Calculated properties

HSE06 hybrid DFT gives YInCO in R-3m a formation energy from the elements of -1.23 eV per atom. LAK gives SrTiPd2Al in I-4m2 a formation energy from the elements of -0.49 eV per atom. rVV10 predicts that ordered Ti0.5Hf0.5S2 in P-6m2 has a formation energy from the elements of -1.36 eV per atom. DFT (PBEsol) predicts that Ni2Co3 in I4/mmm has a formation energy from the elements of 0.12 eV per atom. optB88-vdW gives LaYPdGa in Amm2 a formation energy from the elements of -0.73 eV per atom. r2SCAN meta-GGA gives Ni2AuIn in P4/mmm a formation energy from the elements of -0.09 eV per atom. HSE06 hybrid DFT gives VNiIrPt in Pmmm (remark: doubtful) a formation energy from the elements of -0.53 eV per atom. WC predicts that Ti3Pt3GeSi2 in Imm2 (remark: doubtful: it includes the strain energy of another functional's geometry) has a formation energy from the elements of -0.94 eV per atom. r2SCAN meta-GGA predicts that Li3MoO3F3 in R3 has a formation energy from the elements of -2.71 eV per atom. DFT (PBEsol) gives CuAu-I-type GaAs0.5Sb0.5 a formation energy from the elements of -0.19 eV per atom. OFR2 gives ZnAlSbTe in R3m a formation energy from the elements of -0.35 eV per atom. HSE06 hybrid DFT predicts that C15 TaV2 has a formation energy from the elements of -0.17 eV per atom. HSE06 hybrid DFT predicts that ordered MoGe0.5Si1.5 in P4/nmm (remark: doubtful: it includes the strain energy of another functional's geometry) has a formation energy from the elements of -0.44 eV per atom. r2SCAN meta-GGA gives SrPb2SiCl2 in Immm (remark: doubtful: it includes the strain energy of another functional's geometry) a formation energy from the elements of -1.03 eV per atom. SevenNet-0 (machine-learned potential) predicts that Ti3CO8 in P1 has a formation energy from the elements of -2.52 eV per atom. MS2 predicts that Sr2TeH2 in I4/mmm (remark: doubtful: it includes the strain energy of another functional's geometry) has a formation energy from the elements of -1.14 eV per atom. HSE06 hybrid DFT gives Hf2VSe4Te2 in P3m1 (remark: doubtful: it includes the strain energy of another functional's geometry) a formation energy from the elements of -1.15 eV per atom. MS-PBEl predicts that Mg4IrRhSn2 in P-6m2 has a formation energy from the elements of -0.46 eV per atom. DFT (PBEsol) predicts that In2Al4P5Bi in P3m1 has a formation energy from the elements of -0.29 eV per atom. PET-MAD-S 1.6 (machine-learned potential) gives MgHgS2 in I-42d a formation energy from the elements of -0.94 eV per atom. SevenNet-0+D3(BJ) (machine-learned potential) predicts that Zn2SnGeO6 in R3 has a formation energy from the elements of -1.64 eV per atom. TM gives BaAgZnIn in R3m (remark: doubtful: it includes the strain energy of another functional's geometry) a formation energy from the elements of -0.18 eV per atom. optB88-vdW predicts that Zr2PtPd in Cmmm (remark: doubtful: it includes the strain energy of another functional's geometry) has a formation energy from the elements of -0.82 eV per atom. PET-OMAD-S (machine-learned potential) predicts that La3Al in Pm-3m has a formation energy from the elements of -0.25 eV per atom.